HSE06 gives cubic KRb2NF6 in Fm-3m, no. 225 an average electron effective mass of 1.76 m₀.
HLE16 gives MgTiIrGa in F-43m an average electron effective mass of 1.80 m₀.